DFT results

HSE06 gives TiRh3In2 in P4/mmm a mean density of states in a window of roughly ±0.2 eV centred on EF of 0.300 states/eV per atom.
PBEsol gives rhombohedral HfCaSb2 in R3m, rhombohedral (using the CaTiSb2 cell parameters) a mean density of states in a window of roughly ±0.2 eV centred on EF of 0.281 states/eV per atom and a Fermi-surface average of vF of 6.208 10⁵ m/s.
PBEsol gives tetragonal Al3Mo2 in P4/m, tetragonal a mean density of states in a window of roughly ±0.2 eV centred on EF of 0.601 states/eV per atom, an arithmetic mean of the Voigt and Reuss shear moduli of 86.85 GPa, a VRH Young's modulus of 221.3 GPa, a C11 of 250.3 GPa, a C12 of 100.2 GPa and a C13 of 132.8 GPa.
HSE06 gives AlB2-type yttrium disilicide (+1.2% strain applied along the [1-100] axis) a mean density of states in a window of roughly ±0.2 eV centred on EF of 0.546 states/eV per atom, a Fermi-surface average of vF of 6.973 10⁵ m/s and a σ_uniaxial (tensile > 0) of -2.603 GPa.